DFT results

We ran rev-vdW-DF2//r2SCAN+rVV10 on (1-ethyl-1,4-cyclohexadiene)(ethylbenzene)ruthenium adsorbed on a full inhibitor layer of acetic acid (bound by AcOH + NH2* → C2H3O2* + NH3; 4.3 per nm²), less one molecule per cell, on amorphous Si3N4 with 4.3 NH2 and 4.3 NH per nm² (1.16 nm² cell) (remark: not checked against measurements; crowded by its periodic images; one patch of a glass that a learned potential made; the slab has a lower form) and found that its molecular adsorption energy (negative if bound) is -0.87 eV. We ran rev-vdW-DF2//r2SCAN+rVV10 on tricarbonyl(trimethylenemethane)ruthenium adsorbed on a full inhibitor layer of butanethiol (bound by BuSH → C4H9S* + ½ H2; 6.1 per nm²), less one molecule per cell, on clean Cu(111) surface (A = 1.48 nm² per cell) (remark: not checked against measurements) and found that its molecular adsorption energy (negative if bound) is -0.48 eV. We ran ωB97M-V//r2SCAN+rVV10 on tricarbonyl(cycloheptatriene)molybdenum adsorbed on a full inhibitor layer of acetic acid (bound by AcOH + OH* → C2H3O2* + H2O; 3.4 per nm²), less one molecule per cell, on amorphous SiO2 with 4.1×10¹⁴ OH/cm² (A = 1.45 nm² per cell) (remark: not checked against measurements; one patch of a glass that a learned potential made; the slab has a lower form) and found that its molecular adsorption energy (negative if bound) is -0.83 eV. We ran rev-vdW-DF2//r2SCAN+rVV10 on MoOF4 adsorbed on a full inhibitor layer of bis(dimethylamino)dimethylsilane (bound by SiMe2(NMe2)2 → SiC4H12N* + C2H6N*; 1.3 per nm²), less one molecule per cell, on clean W(110) surface (A = 1.48 nm² per cell) (remark: not checked against measurements) and found that its molecular adsorption energy (negative if bound) is -3.99 eV. When 1,3-dimethylimidazol-2-ylidene adsorbed on amorphous HfO2 with 6.7×10¹⁴ OH/cm² (A = 1.19 nm² per cell) is calculated with rev-vdW-DF2//r2SCAN+rVV10 (remark: not checked against measurements; one patch of a glass that a learned potential made), the molecular adsorption energy (negative if bound) is -1.50 eV. When MoO2Br2 adsorbed on 2×1-reconstructed Si(100) with both atoms of each dimer terminated by one H apiece (A = 1.18 nm² per cell) is calculated with optB88-vdW//r2SCAN+rVV10 (remark: not checked against measurements), the molecular adsorption energy (negative if bound) is -0.56 eV. When W(CO)6 adsorbed on a full inhibitor layer of butanethiol (bound by BuSH → C4H9S* + ½ H2; 5.6 per nm²), less one molecule per cell, on bare TiN(100) (1.78 nm² cell) is calculated with rev-vdW-DF2//r2SCAN+rVV10 (remark: not checked against measurements; a structure isn't fully relaxed; the reference layer relaxed to a lower form), the molecular adsorption energy (negative if bound) is -0.39 eV. When dicarbonyl(methylcyclopentadienyl)(nitrosyl)molybdenum adsorbed on a full inhibitor layer of bis(dimethylamino)dimethylsilane (bound by SiMe2(NMe2)2 + H* → SiC4H12N* + C2H7N; 1.8 per nm²), less one molecule per cell, on amorphous Al2O3 with 7.2×10¹⁴ OH/cm² (A = 1.11 nm² per cell) is calculated with r2SCAN+rVV10 (remark: not checked against measurements; one patch of a glass that a learned potential made; the slab has a lower form), the molecular adsorption energy (negative if bound) is -1.07 eV.